Q: What does r2SCAN give for RhSi (P213) (B20 structure, in shear on (001) along [110], other stresses relaxed)?
A: The strain normal to the plane (at 20.1% shear strain) is 3.4 %, the strain normal to the plane (at 21% shear strain) is 4.2 %, the strain normal to the plane (at 21.9% shear strain) is 5.4 %, the strain normal to the plane (at 22.8% shear strain) is 6.6 % and the strain normal to the plane (at 24.5% shear strain) is 8.5 %.